First-principles data

Calculations on cubic ZnS (F-43m) with Al on 6.25% of the Zn sites (1.6×10²¹ cm⁻³) (periodic array of neutral dopants, at the undoped r2SCAN lattice, no spin-orbit coupling) with LAK on r2SCAN geometries (remark: the same calculation in HSE06 missed its lab check) yield a calculated change in the band gap (undoped host with as many electrons in jellium) of 0.001 eV.
Calculations on S-substituted 3C-SiC (F-43m, 1.56% of the Si sublattice, dopant concentration 7.6×10²⁰ cm⁻³) (neutral impurities periodically arranged on sites of -43m symmetry, undoped crystal's r2SCAN cell dimensions, no spin-orbit interaction) with HSE06 on r2SCAN geometries (remark: this method missed its lab check; another form is close in energy, and other methods may prefer it) yield a calculated change in the band gap (undoped host with as many electrons in jellium) of -0.058 eV, an optical effective mass (undoped host with as many electrons in jellium) of 0.357 m_e and a unscreened plasma energy (undoped host with as many electrons in jellium) of 2.41 eV.
Calculations on GaP (F-43m) with Se on 3.12% of the P sites (7.7×10²⁰ cm⁻³) (periodic array of neutral dopants, at the undoped r2SCAN lattice, no spin-orbit coupling) with TASK on r2SCAN geometries (remark: the same calculation in HSE06 missed its lab check) yield a calculated change in the band gap (undoped host with as many electrons in jellium) of -0.023 eV.
With TASK on r2SCAN geometries, we obtain for R3m InGaZnO₄ with 11.1% of the Zn atoms replaced by Ge (1.4×10²¹ cm⁻³) (non-SOC calculation, crystal with distinct Ga and Zn layers, ordered array of charge-neutral dopants, local symmetry Cs, undoped lattice constants from r2SCAN) (remark: the same calculation in HSE06 missed its lab check) a calculated change in the band gap (undoped host with as many electrons in jellium) of -0.064 eV, a rise of the absorption edge (undoped host with as many electrons in jellium) of 1.755 eV, an optical effective mass (undoped host with as many electrons in jellium) of 0.624 m_e and a unscreened plasma energy (undoped host with as many electrons in jellium) of 2.45 eV.
With TASK on r2SCAN geometries, we obtain for Zn-doped GaAlAs₂ (P-4m2, 1.4×10²¹ cm⁻³, 12.5% of Ga sites substituted) (periodically doped ordered alloy, neutral impurities, r2SCAN cell parameters from before doping, excluding SOC) (remark: the same calculation in HSE06 missed its lab check) a calculated change in the band gap (undoped host with as many holes in jellium) of 0.029 eV, an optical effective mass (undoped host with as many holes in jellium) of 0.507 m_e and a unscreened plasma energy (undoped host with as many holes in jellium) of 1.93 eV.
With r²SCAN, we obtain for GaP (space group F-43m) doped with 3.9×10²⁰ cm⁻³ Te occupying 1.56% of the P sublattice (periodic neutral impurities, r2SCAN lattice of the undoped host, spin-orbit coupling neglected) (remark: the same calculation in HSE06 missed its lab check) a calculated change in the band gap (undoped host with as many electrons in jellium) of -0.004 eV.
With TASK on r2SCAN geometries, we obtain for GaSb (space group F-43m) doped with 2.7×10²⁰ cm⁻³ Cd occupying 1.56% of the Ga sublattice (periodic dopant array, charge state q = 0, cell fixed to the undoped r2SCAN+rVV10 lattice, no SOC) (remark: the same calculation in HSE06 missed its lab check) a calculated change in the band gap (undoped host with as many holes in jellium) of 0.000 eV, a rise of the absorption edge (undoped host with as many holes in jellium) of 0.321 eV, an optical effective mass (undoped host with as many holes in jellium) of 0.293 m_e and a unscreened plasma energy (undoped host with as many holes in jellium) of 1.14 eV.
Calculations on Si-doped GaAlAs₂ (P-4m2, 1.4×10²¹ cm⁻³, 12.5% of Ga sites substituted) (periodically doped ordered alloy, neutral impurities, r2SCAN cell parameters from before doping, excluding SOC) with HSE06 on r2SCAN geometries (remark: this method missed its lab check) yield a calculated change in the band gap (undoped host with as many electrons in jellium) of -0.018 eV.
Calculations on AlAs (F-43m) with Cd on 3.12% of the Al sites (6.8×10²⁰ cm⁻³) (periodic array of neutral dopants, at the undoped r2SCAN lattice, no spin-orbit coupling) with LAK on r2SCAN geometries (remark: the same calculation in HSE06 missed its lab check) yield a calculated change in the band gap (undoped host with as many holes in jellium) of 0.021 eV, an optical effective mass (undoped host with as many holes in jellium) of 0.571 m_e and a unscreened plasma energy (undoped host with as many holes in jellium) of 1.28 eV.
With LAK on r2SCAN geometries, we obtain for wurtzite CdSe (P6₃mc) with an Br-for-Se substitution of 6.25%, 1.1×10²¹ per cm³ (periodic dopant array, charge state q = 0, cell fixed to the undoped r2SCAN+rVV10 lattice, no SOC) (remark: the same calculation in HSE06 missed its lab check) a calculated change in the band gap (undoped host with as many electrons in jellium) of -0.008 eV, a rise of the absorption edge (undoped host with as many electrons in jellium) of 1.495 eV, an optical effective mass (undoped host with as many electrons in jellium) of 0.472 m_e and a unscreened plasma energy (undoped host with as many electrons in jellium) of 1.79 eV.
Calculations on α-Ga2O3 (R-3c) with H on 1.04% of the O sites (6.5×10²⁰ cm⁻³) (periodic array of neutral dopants, at the undoped r2SCAN lattice, no spin-orbit coupling) with r²SCAN (remark: the same calculation in HSE06 missed its lab check) yield a calculated change in the band gap (undoped host with as many electrons in jellium) of -0.009 eV, an optical effective mass (undoped host with as many electrons in jellium) of 0.373 m_e and a unscreened plasma energy (undoped host with as many electrons in jellium) of 1.55 eV.
With r²SCAN, we obtain for Zn₂SnO₄ (P₄₁₂₂) containing 7.7×10²⁰ cm⁻³ substitutional Mo on Zn sites (3.12% site fraction) (neutral dopant in a periodic supercell, site coordinated by 6 O, undoped r2SCAN lattice parameters, without SOC) (remark: the same calculation in HSE06 missed its lab check) a calculated change in the band gap (undoped host with as many electrons in jellium) of -0.010 eV, a rise of the absorption edge (undoped host with as many electrons in jellium) of 0.955 eV, an optical effective mass (undoped host with as many electrons in jellium) of 0.398 m_e and a unscreened plasma energy (undoped host with as many electrons in jellium) of 1.63 eV.